DFT results

compound & space group & functional & volume [A^3/atom] \\
\hline
Lu2TaNbO8 & P2 & DFT-r2SCAN & 11.9 \\
TiNbSr2O6 & P4/mmm & MACE-MPA-0 (machine-learned potential) & 13.0 \\